At the r2SCAN meta-GGA level, a Sn_Ga center (site 2 of 2) in Ga₂InN₃ (space group P6₃mc) (sublattice concentration 1/12) shows an energy of substitution of 2.20 eV.
At the SevenNet-l3i5 (machine-learned potential) level, Cu substituting for Ni in FePt2Ni (space group P4/mmm) (1 in 8) (remark: not the ground state) shows an energy of substitution of 0.07 eV.
According to GGA-PBEsol, a S_N center in Hf₃CN₂ (space group P3̄m1) (sublattice concentration 1/8) has an energy of substitution of 2.72 eV.
According to r2SCAN meta-GGA, a Zn_Mg center (next to 1 S and 3 Te) in Mg₃S₂Te (space group P3m1) (sublattice concentration 1/12) has an energy of substitution of 0.92 eV.
According to GGA-PBE, an O_F center in PbCa₃F₈ (space group Pm3̄m) (sublattice concentration 1/16) has an energy of substitution of 3.57 eV.
At the GGA-PBEsol level, a Bi_Sb center in skutterudite iron triantimonide (sublattice concentration 1/24) shows an energy of substitution of 0.39 eV.
According to GGA-PBEsol, a Bi_Sb center in Au₅Sb (space group R32) (sublattice concentration 1/4) has an energy of substitution of 0.13 eV.
At the PBE+D3(BJ) level, an I_Te center (9-fold site) in W₃TaS₆Te₂ (space group P3m1) (sublattice concentration 1/6) shows an energy of substitution of -0.27 eV.
According to r2SCAN meta-GGA, Ta substituting for Hf in HfTi3Si4 (space group Pm) (1 in 4) (remark: doubtful: it includes the strain energy of another functional's geometry) has an energy of substitution of 0.58 eV.
According to GGA-PBEsol, a Sn_Ga center in GaInN₂ (space group P3m1) (sublattice concentration 1/9) (remark: doubtful: it includes the strain energy of another functional's geometry) has an energy of substitution of 1.43 eV.
According to DFT-LDA, Ga substituting for Ge (next to 1 C) in Ge2SiC (space group P3m1) (1 in 18) has an energy of substitution of -0.12 eV.
According to MACE-MPA-0 (machine-learned potential), a Mg_Sn center in SnSi₆C (space group P1) (sublattice concentration 1/4) (remark: doubtful) has an energy of substitution of 0.06 eV.